Simulation summary

Hf diffusion by exchange with a vacancy in ZrC (zirconium carbide) (Fm-3m) (on Zr's site, paired with a vacancy of Zr) was studied in RPBE on r2SCAN geometries (remark: the same calculation in r2SCAN missed its lab check; a lower resting form isn't counted; a lower path may be missing), where its activation energy for diffusion with a frozen-in vacancy concentration equals 4.75 eV. Ge diffusion by exchange with a vacancy in RuTi intermetallic (Pm-3m) (on Ti's site, paired with a vacancy of Ti) was studied in PBEsol on r2SCAN geometries (remark: the same calculation in r2SCAN missed its lab check; an upper bound), where its activation energy for diffusion with a frozen-in vacancy concentration equals 2.74 eV.